Compound & Symmetry & Case & Functional & Remark & ΔE$_{sub}$ [eV] \\
\hline
1T-PtSe$_2$ & - & Ru$_{\mathrm{Pt}}$ defect, 1 in 9 & HSE06 hybrid DFT & doubtful: it includes the strain energy of another functional's geometry & 0.8 \\
Sc3AgIn2 & P-3m1 & Cd substituting for Ag, 1 in 6 & r2SCAN+SOC & doubtful: it includes the strain energy of another functional's geometry & -0.1 \\
rock-salt AlN & - & Cr$_{\mathrm{Al}}$ defect, 1 in 27 & GGA-PBEsol & - & 1.9 \\
IrCuAl2 & Cmme & Pb substituting for Ir, 1 in 8 & rMS-RPBEl & doubtful: it includes the strain energy of another functional's geometry & 6.4 \\
Pt2Ni12Ge7 & P-6 & Ga substituting for Ge (site 1 of 3), 1 in 14 & r2SCAN meta-GGA & - & 0.0 \\
HfPtSi & Pnma & Nb substituting for Hf, 1 in 8 & r2SCAN meta-GGA & - & 0.9 \\
RuNbO4 & P-421m & Se substituting for O (next to 1 Nb and 2 Ru), 1 in 16 & MS1 & doubtful: it includes the strain energy of another functional's geometry & 4.1 \\
D019 Ir$_3$Mo & - & Ag$_{\mathrm{Ir}}$ defect, 1 in 18 & r2SCAN meta-GGA & - & 2.2 \\
CoRuMo$_2$Ta$_4$ & R$\bar{3}$m & substitutional vanadium on the Mo site, 1 in 8 & MACE-MPA-0 (machine-learned potential) & - & 0.3 \\
CuSrSi$_3$ & I4mm & As$_{\mathrm{Si}}$ defect (5-fold site), 1 in 27 & r2SCAN+D3(BJ)-ATM & - & 0.0 \\
Sn$_4$ZnPd$_3$La$_2$ & C222 & Pt$_{\mathrm{Pd}}$ defect (5-fold site), 1 in 9 & GGA-PBEsol & - & -0.2 \\
D022 Al$_3$Nb & I4/mmm & Co$_{\mathrm{Al}}$ defect (site 2 of 2), 1 in 27 & SCAN+rVV10 & doubtful: it includes the strain energy of another functional's geometry & 1.0 \\
anatase TiO$_2$ & I4$_1$/amd & Se$_{\mathrm{O}}$ defect, 1 in 20 & HSE06 hybrid DFT & - & 5.4 \\
RaPo$_3$ & P4/mbm & As$_{\mathrm{Po}}$ defect (6-fold site), 1 in 24 & r2SCAN meta-GGA & - & 1.1 \\
CoLa$_2$MgC & P4/mmm & Si$_{\mathrm{C}}$ defect, 1 in 6 & r2SCAN meta-GGA & - & 0.3 \\
InGa4N5 & Cm & Al substituting for Ga (site 3 of 4), 1 in 12 & PET-OMat-S (machine-learned potential) & - & -1.8 \\
SnHgLi$_2$Te$_4$ & I$\bar{4}$2m & Pb$_{\mathrm{Sn}}$ defect, 1 in 4 & SCAN & doubtful: it includes the strain energy of another functional's geometry & 0.4 \\
InSiTe$_3$ & P$\bar{3}$1m & Bi$_{\mathrm{In}}$ defect, 1 in 6 & DFT-LDA & doubtful: it includes the strain energy of another functional's geometry & 0.3 \\
SrCa7 & Fm-3m & La substituting for Sr, 1 in 4 & MACE-MPA-0 (machine-learned potential) & - & 0.3 \\
CdI2-type TiTe$_2$ & - & Sn$_{\mathrm{Te}}$ defect, 1 in 18 & PET-OMat-S (machine-learned potential) & doubtful: it includes the strain energy of another functional's geometry & 1.6 \\
Al$_2$Pd$_4$YCa & P$\bar{6}$m2 & La$_{\mathrm{Y}}$ defect, 1 in 4 & AM05 & doubtful: it includes the strain energy of another functional's geometry & 0.4 \\
HgCdMg$_2$Te$_4$ & Amm2 & Bi$_{\mathrm{Te}}$ defect (next to 1 Cd, 1 Hg and 2 Mg), 1 in 16 & rVV10 & doubtful: it includes the strain energy of another functional's geometry & 2.0 \\
Mg3Rh3Ge & R-3m & Zn substituting for Mg, 1 in 12 & GGA-PBEsol & - & 0.1 \\
Bi$_2$MgO$_6$ & P4$_2$/mnm & Cr$_{\mathrm{Bi}}$ defect, 1 in 8 & vdW-DF2 & doubtful: it includes the strain energy of another functional's geometry & -3.0 \\